Simulation summary

BaSrCaZn₃ intermetallic [Amm2, orthorhombic] by r²SCAN => formation energy -0.19 eV atom⁻¹